Calculated properties

DFT (r2SCAN) gives F migration by the interstitial mechanism in WSi2 (I4/mmm) (at the highest saddle for diffusion in three dimensions, F next to 2 Si and 2 W) a minimum F-Si distance of 1.91 Å, a minimum F-W distance of 2.09 Å, a distance from F to the nearest ideal Si lattice site of 1.52 Å and a F jump distance of 1.82 Å.